G0W0@HSE06 with spin-orbit coupling predicts that ZnOsSc2 (space group Fm-3m) has an energy margin of the topological classification (G0W0) of 4.92 eV. G0W0@HSE06 with spin-orbit coupling gives SnRuMg2 (space group F-43m) (start: HSE06) an energy margin of the topological classification (G0W0) of 0.11 eV and a signed inversion gap at the G0W0 level (negative when bands are inverted) of 0.11 eV. G0W0@HSE06 with spin-orbit coupling gives AlGeTe3 (space group R-3) (start: HSE06) an energy margin of the topological classification (G0W0) of 1.86 eV and a signed inversion gap at the G0W0 level (negative when bands are inverted) of 1.86 eV. G0W0's levels and their symmetry (from r²SCAN, with HSE06's spin-orbit coupling) predicts that Si2Te (space group Cmcm) (start: r²SCAN) has an energy margin of the topological classification (G0W0) of 0.56 eV and a signed inversion gap at the G0W0 level (negative when bands are inverted) of 0.56 eV.